Compound  System  Functional  Remark  Energy change of the surface reaction, each species adsorbed on its own [eV]
SiH2Cl2* → SiHCl2* + H* on Ni/Si-terminated NiSi(111) with 2.6 preadsorbed PF3 per nm²  1.16 nm² surface supercell  rev-vdW-DF2  not checked against measurements  -1.31